Formula  Space group  Method  Density of states within about 0.2 eV of the Fermi energy [states/eV per atom]
TaWMo2C4  Pmm2  r2SCAN-L  0.397